Calculated properties

Q: What does DFT (r2SCAN) give for the (100) surface plane of tetragonal InGa₂Sn in No. 129 (7.4 Å film)?
A: The surface formation energy is 0.30 J/m2.

Task: estimate the r2SCAN+D4+SOC result for triclinic Sb₂SeTe₂ in No. 2 (remark: doubtful: it includes the strain energy of another functional's geometry).
Answer: E_form -0.16 eV atom⁻¹

Task: estimate the GAM result for the (100) surface plane of tetragonal Sr₅Se₄Te in No. 87 (9.9 Å film).
Answer: calculated Eg 2.17 eV

Q: What does hybrid DFT (HSE06) give for neutral Ag on the Sc site (next to 7 Ag, 1 Cu and 6 Sc) in orthorhombic Sc₆Ag₅Cu in No. 71 (24-atom cell, from the pure elements) (remark: doubtful: it includes the strain energy of another functional's geometry)?
A: The formation energy E_f is 0.67 eV.

Task: estimate the SOGGA result for Mg6YTi in P4/mmm.
Answer: N(E) within ~0.4 eV of EF 0.971 states/eV per atom and maximum spin magnetic moment on a single atom 0.001 μ_B

Task: estimate the r2SCAN+rVV10 result for the (101̄0) surface plane of hexagonal ScCo₂ in No. 194 (8.2 Å film).
Answer: magnetization M 0.89 μB per atom

Q: What does MACE-MPA-0 (machine-learned potential) give for cubic MnFe₃Te₄ in No. 215 (remark: not the ground state)?
A: The Poisson's ratio (Voigt–Reuss–Hill average) is 0.047, the longitudinal sound speed in the polycrystalline material is 2.216 km s⁻¹, the polycrystalline transverse sound velocity is 1.528 km s⁻¹ and the Debye temperature ΘD from the average sound velocity is 170.2 K.

Task: estimate the PET-OMAD-S (machine-learned potential) result for tetragonal V₈Au in No. 139.
Answer: V/N 13.4 Å3/atom